Simulation summary

Ti₅Ta₂Al₂ in C2/m by DFT (r2SCAN) -> incompressibility 130 GPa
Sr₃Cu₄Zn₂ in C2/m by DFT (r2SCAN) -> minimum Cu–Zn interatomic distance 2.49 Å, minimum Cu–Cu interatomic distance 2.56 Å, minimum Sr–Cu interatomic distance 3.01 Å